r²SCAN gives δ-tungsten mononitride (ε_biax = +2% in the (10-10) plane, all other strains zero) a density of states within about 0.2 eV of the Fermi level of 0.528 states/eV per atom, a mean Fermi velocity of 6.999 10⁵ m/s, an energy relative to the unstrained cell of 23.77 meV/atom and a mean in-plane stress, positive in tension of 17.79 GPa.
r²SCAN gives La2NiInC in P4/mmm a formation energy of -0.4 eV/atom.
HSE06 predicts that Cr1 V3 in P4/mmm (remark: without LO-TO splitting) has a highest zone-center phonon of 320 cm-1.
EAM (force field) predicts that Pt2AuCu in P4/mmm has an elastic constant C44 of 68.19 GPa, a Poisson's ratio (Hill average) of 0.398, a longitudinal speed of sound in a polycrystal of 3.774 km/s, a transverse speed of sound in a polycrystal of 1.552 km/s and an elastic Debye temperature of 215.0 K.
HSE06 predicts that Cu1 Mg1 Zr4 in P4/mmm has a formation energy of -0.1 eV/atom.
PBEsol gives Ag2 Au1 Cl6 Cs3 in C2/m a volume of 47 Å³/atom.
LDA predicts that AlB2-type magnesium diboride has a density of states within about 0.2 eV of the Fermi level of 0.235 states/eV per atom and a mean Fermi velocity of 8.316 10⁵ m/s.
r²SCAN predicts that Al1 Ca1 Ga2 Mg1 in F222 has a lattice constant a of 6.048 Å, a lattice constant b of 6.051 Å, a lattice constant c of 11.39 Å, a density of 3.679 g/cm³, a mean distance to the nearest neighbour of 2.711 Å and a mean distance from Mg to its 8 nearest neighbours of 2.852 Å.